First-principles data

r2SCAN+rVV10 gives the reaction Hacac → acac* + H* (by O-H scission, opening one of the surface's Si-N bonds; Hacac = acetylacetone (enol)) on a-Si₃N₄ with an areal density of 4.3 per nm² for NH₂ and 4.3 per nm² for NH (1.16 nm² cell) (remark: this method missed its lab check on barriers; its edge-sharing tetrahedra may be unusually reactive; one patch of a glass that a learned potential made; the slab has a lower form) an activation barrier relative to the adsorbed state of 0.30 eV and an apparent barrier (transition state vs. separated reactants) of -0.42 eV.